Simulation summary

We ran collision-limit rate theory on ωB97M-V//ωB97X-D3(BJ) on the exchange reaction TiH2Br2(g) + AlH3(g) → TiH3Br(g) + AlH2Br(g) (remark: not checked against measurements; no saddle was found, and the real rate may be far lower; the pair may lose H2 instead; one step's saddle wasn't found in DFT; the pair may be trapped as a complex) and found that its log10 of an upper bound on the reaction probability per collision (100 °C, high-pressure limit) is -5.1, its log10 of an upper bound on the reaction probability per collision (200 °C, high-pressure limit) is -3.9, its log10 of an upper bound on the reaction probability per collision (300 °C, high-pressure limit) is -3.1 and its log10 of an upper bound on the reaction probability per collision (400 °C, high-pressure limit) is -2.5.
When the exchange reaction TiH3Br(g) + BH3(g) → TiH4(g) + BH2Br(g) is calculated with collision-limit rate theory on ωB97M-V//ωB97X-D3(BJ) (remark: not checked against measurements; no saddle was found, and the real rate may be far lower; the pair may be trapped as a complex), the log10 of an upper bound on the reaction probability per collision (100 °C, high-pressure limit) is -16.8, the log10 of an upper bound on the reaction probability per collision (200 °C, high-pressure limit) is -13.3, the log10 of an upper bound on the reaction probability per collision (300 °C, high-pressure limit) is -11.0 and the log10 of an upper bound on the reaction probability per collision (400 °C, high-pressure limit) is -9.4.